First-principles data

Calculations on ScInGa2O6 [No. 164] with GGA-PBEsol (remark: without LO-TO splitting) yield a maximum zone-center phonon frequency (no LO-TO splitting) of 664 cm⁻¹.

With GGA-PBEsol, we obtain for Na2HgSn [No. 216] (remark: without LO-TO splitting) a maximum zone-center phonon frequency (no LO-TO splitting) of 181 cm⁻¹.

With GGA-PBE, we obtain for In2GaAs3 [No. 44] (under biaxial strain of -1% in the (001) plane) (remark: without LO-TO splitting) a maximum zone-center phonon frequency (no LO-TO splitting) of 244 cm⁻¹.

Calculations on NbMoN2 [No. 187] with PET-OMat-S (machine-learned potential) (remark: without LO-TO splitting) yield a maximum zone-center phonon frequency (no LO-TO splitting) of 540 cm⁻¹.